Calculated properties

Within B2GP-PLYP-D3(BJ)//ωB97X-D3(BJ), the gas-phase ion-pair formation e⁻ + HfF4(NHMe2) → HfF3(NHMe2)⁺ + F⁻ + e⁻ (remark: not checked against measurements) is found to have a reaction threshold energy from thermochemistry at 0 K of 9.14 eV.
PO(OH)$_2$⁻ formation through loss of neutral OH in DEA to gaseous H$_3$PO$_4$ (parent molecule: phosphoric acid) was studied in ωB97M-V//ωB97X-D3(BJ) (remark: not checked against measurements), where its reaction threshold energy from thermochemistry at 0 K equals 2.72 eV.
the gas-phase dissociative electron attachment e⁻ + Ir(CO)(PH3) → Ir(PH3)⁻ + CO was studied in PBE0-D3(BJ)//ωB97X-D3(BJ) (remark: not checked against measurements; a ground state's spin is unsure), where its reaction threshold energy from thermochemistry at 0 K equals 1.90 eV.
the electron-attachment-induced fragmentation of vapor-phase SiH$_2$FCl into SiH$_2$Cl⁻ and neutral F was studied in PBE0-D3(BJ)//ωB97X-D3(BJ) (remark: not checked against measurements), where its reaction threshold energy from thermochemistry at 0 K equals 4.57 eV.
Within B2GP-PLYP-D3(BJ)//ωB97X-D3(BJ), the gas-phase dissociative ionization e⁻ + SiF(OMe)2 → SiF(OMe) + OCH3⁺ (rearranged) + 2 e⁻ (remark: not checked against measurements) is found to have a reaction threshold energy from thermochemistry at 0 K of 10.02 eV.
Within CCSD(T)//ωB97X-D3(BJ), the gas-phase dissociative electron attachment e⁻ + AlMe(NH2)2 → AlMe(NH2) + NH2⁻ (remark: not checked against measurements) is found to have a reaction threshold energy from thermochemistry at 0 K of 3.91 eV.
the gas-phase dissociative ionization e⁻ + BOF → BF + O⁺ + 2 e⁻ was studied in CCSD(T)//ωB97X-D3(BJ) (remark: not checked against measurements), where its reaction threshold energy from thermochemistry at 0 K equals 20.79 eV.
Within ωB97M-V//ωB97X-D3(BJ), the electron-attachment-induced fragmentation of vapor-phase BClBr$_2$ into BBr$_2$⁻ and neutral Cl (remark: not checked against measurements) is found to have a reaction threshold energy from thermochemistry at 0 K of 3.43 eV.